DFT results

| Crystal | Symmetry | Functional | Density [g/cm³] | Cohesive energy [eV/atom] | States at Fermi level [per eV per atom] |
|---|---|---|---|---|---|
| trigonal Zr$_3$TaPb$_2$C$_3$ (zirconium tantalum lead carbide) | P3m1 | r²SCAN | 9.67 | 6.63 | 0.537 |